VPd2Au (space group P4/mmm), [100] axis strained uniaxially by -1.5% / TM (remark: doubtful) / E(ε) − E(0): 2.985 meV/atom